Calculated properties

In2GaScAl2N6 [Cm]; rVV10 (remark: doubtful: it includes the strain energy of another functional's geometry); energy of mixing from In2GaAl3N6 and In2GaSc3N6 in the P31m structure -9.395 meV/atom